Simulation summary

LaMgPd2Si2 (space group P-3m1, No. 164) | r²SCAN (remark: metallic, and in good metals electrons carry most of the heat) | bulk modulus divided by modulus of rigidity 2.19 | speed of longitudinal sound waves 5.23 km/s | transverse sound velocity 2.78 km/s | Debye sound velocity vD 3.11 km/s | Debye temperature 348 K | minimum lattice thermal conductivity 0.85 W/(m·K)
ScZr2Ni2 (space group C2/m, No. 12) | r²SCAN (remark: metallic, and in good metals electrons carry most of the heat) | bulk modulus divided by modulus of rigidity 3.27 | speed of longitudinal sound waves 4.94 km/s | transverse sound velocity 2.30 km/s | Debye sound velocity vD 2.59 km/s | Debye temperature 294 K | minimum lattice thermal conductivity 0.77 W/(m·K)
TiMoCr4 (space group F-43m, No. 216) | r²SCAN (remark: metallic, and in good metals electrons carry most of the heat) | bulk modulus divided by modulus of rigidity 3.36 | speed of longitudinal sound waves 6.76 km/s | transverse sound velocity 3.12 km/s | Debye sound velocity vD 3.52 km/s | Debye temperature 445 K | minimum lattice thermal conductivity 1.3 W/(m·K)
MnRh2Al8 (space group Immm, No. 71) | r²SCAN (remark: metallic, and in good metals electrons carry most of the heat) | bulk modulus divided by modulus of rigidity 1.86 | speed of longitudinal sound waves 6.79 km/s | transverse sound velocity 3.80 km/s | Debye sound velocity vD 4.23 km/s | Debye temperature 513 K | minimum lattice thermal conductivity 1.3 W/(m·K)